r2SCAN predicts that an O atom (bonded to 2 In and 1 Ga at 1.85 to 2.11 Å) in a-InGaZnO4 at a low density of 5.53 g/cm³ (no defects, quench #7) (remark: such values missed their lab check; a learned potential made the glass) has a ¹⁷O quadrupole coupling constant (C_Q) of 3.87 MHz and an asymmetry ηQ of the quadrupole coupling tensor of 0.49.